DFT results

the reaction CH3OH* → CH3O* + H* on Rh(111) precovered with 3.0 PF3 per nm², 1.01 nm² cell by rev-vdW-DF2 (remark: this method missed its lab check on clean surfaces' barriers) → activation barrier from the adsorbed reactant 0.89 eV, reverse activation barrier from the separately adsorbed products 1.00 eV, energy of the transition state less that on the clean surface, both relative to the gas -0.04 eV
Ir(acac)3* -> Ir(acac)2* + acac* on Ir(111), NH precoverage 3.7 per nm², 1.61 nm² cell, acac: acetylacetonate by optB88-vdW//rev-vdW-DF2 (remark: the same calculation in rev-vdW-DF2 missed its lab check on clean surfaces' barriers; the layer has a lower arrangement that the search missed; the search may have missed a lower arrangement of the layer) → activation barrier from the adsorbed reactant 1.53 eV
BH₂N(C(CH₃)(NCH₃))(CH₃)* → BHN(C(CH₃)(NCH₃))(CH₃)* + H* on the Ru(101̄1) surface by rev-vdW-DF2 (remark: this method missed its lab check; a lower, chelated state may have been missed) → activation barrier from the adsorbed reactant 0.17 eV
HCOOH* → HCOO* + H* on Mo(110) precovered with 1.7 C₆H₆/nm², A = 1.75 nm² by RPBE//rev-vdW-DF2 → activation barrier from the adsorbed reactant 0.54 eV, reverse activation barrier from the separately adsorbed products 1.50 eV
reaction Al(iPr-amd)Cl* → AlCl* + iPr-amd* on Al/Cu-terminated θ-CuAl2(101), iPr-amd: N,N'-diisopropylacetamidinate by RPBE//rev-vdW-DF2 → activation barrier from the adsorbed reactant 1.40 eV
elementary step Ni(cyclo[CCHCHCHCH])(NO)* → Ni(NO)* + cyclo[CCHCHCHCH]* over NiAl(100) with Al termination by r2SCAN+rVV10//rev-vdW-DF2 (remark: the same calculation in rev-vdW-DF2 missed its lab check; an adsorbate's ring lies on the surface, and has nearly left its metal; a lower path, on which other bonds change too, may exist) → activation barrier from the adsorbed reactant 0.93 eV